First-principles data

formula	space group	case	method	remark	result
Mo3VTe8	Pmm2	neutral Te vacancy (site 3 of 4), 24-atom cell	r²SCAN	doubtful	DOS near EF (about ±0.4 eV) 0.313 states/eV per atom; spin polarisation near the Fermi level -2.75 %; M_tot per cell 1.125 Bohr magnetons; maximum site-projected spin moment 1.684 Bohr magnetons
ordered In₀.₅Al₀.₅P₀.₅As₀.₅	P4̄m2	neutral As_P, 32-atom cell	DD-r2SCANH	-	computed largest gap near EF 2.167 eV; computed E_LUMO − E_HOMO 2.167 eV
PS₈V₄	F4̄3m	-	PBEsol	-	cell length a 9.439 Å
yavapaiite-type GeO₈P₂Sr	C2/m	Sn_Ge, 1 in 4	r2SCAN+rVV10+SOC	doubtful: it includes the strain energy of another functional's geometry	substitutional energy -0.1 eV
Cu2InSi	P21/m	-	MACE-MPA-0 (machine-learned potential)	-	Hill shear modulus 22.43 GPa; VRH Young's modulus 61.45 GPa; ν (Hill average) 0.370; polycrystalline longitudinal sound velocity 3.978 km/s; transverse elastic wave velocity in the polycrystal 1.808 km/s; elastic-constant Debye temperature TD 239.2 K
C₅NSi₅W	P1	close pair	HSE06	doubtful: it includes the strain energy of another functional's geometry	binding energy Eb of the defect pair (negative for attraction) -0.042 eV
MgTe (magnesium telluride)	F4̄3m	Sn_Te, 1 in 27	PBEsol+D3(BJ)-ATM	-	M_tot per cell 2 Bohr magnetons; maximum site-projected spin moment 0.552 Bohr magnetons
CdCu₂SSe₃Si	Cm	-	PBEsol	-	atomic volume 21 Å³ per atom
MoTaW₅	Fmm2	vanadium dopant on a tungsten site (site 1 of 5), 10% V	PBEsol	-	DOS near EF (about ±0.4 eV) 0.487 states/eV per atom
BrCuI₃In	P1	Al_In, 1 in 5	vdW-DF3-opt1	doubtful: it includes the strain energy of another functional's geometry	substitutional energy -0.9 eV
BaPt4B4	I4/m	(001) surface, 7.0 Å film	HISS	doubtful: the cells may differ in a second way, such as a distortion that only some of them made, so their differences needn't come from the stated change	work function Φ 3.7 eV
MoRuV	P4/nmm	-	r2SCAN+D3(BJ)	-	DOS near EF (about ±0.2 eV) 0.659 states/eV per atom
AlNbNi₂	P6₃/mmc	Zn_Al, 1 in 8	OFR2	doubtful: the average over energy may be far from the value at the Fermi level itself, and can even change the other way	DOS near EF (about ±0.4 eV) 0.569 states/eV per atom
Ag₃Cu₃Pt₂	C2/m	-	PBEsol	-	formation enthalpy 0.0 eV atom⁻¹
alpha-bismuth iron oxide	-	Sc_Fe, 1 in 8	revTPSS	-	computed largest gap near EF 1.192 eV; computed E_LUMO − E_HOMO 1.192 eV
Sb₃TeY₄	Cmmm	-	SG4	-	DOS near EF (about ±0.4 eV) 0.279 states/eV per atom
AsS2	P21	Fe substituting for S (site 4 of 8), 1 in 16	DD-RSH-CAM	doubtful: the cells may be in different spin or electronic states, so their differences needn't come from the stated change	computed largest gap near EF 0.926 eV; computed E_LUMO − E_HOMO 0.432 eV; maximum site-projected spin moment 3.434 Bohr magnetons
Ba₂P	Fd3̄m	-	PET-OMAD-S (machine-learned potential)	without LO-TO splitting	top zone-centre optical mode 224 cm⁻¹
HfPt₃Se₈	C2/m	two-dimensional structure, 2 layers	HSE06+D3	-	average nearest-neighbour interatomic distance 2.512 Å; vertical distance between the top and bottom atoms 9.326 Å; mean layer spacing 5.826 Å
PS₂Se₃Y₆	C2/m	-	PET-OMat-S (machine-learned potential)	-	bulk modulus B 78 GPa
In2Al2N3P	Pm	neutral In-on-P antisite (next to 2 Al and 2 In), 32-atom cell, from the pure elements	r²SCAN	-	formation enthalpy 2.7 eV
ordered CsMgZn₃As₀.₅P₂.₅	Fmm2	-	LDA	-	CBM effective mass 0.23 m_0
zinc-blende GaAs	F-43m	Br substituting for As, 1 in 27	r²SCAN	doubtful	substitutional energy 1.9 eV
(010) CNbV surface	C2/m	6.0 Å film	HSE06	doubtful: it includes the strain energy of another functional's geometry	surface energy 3.3 J/m2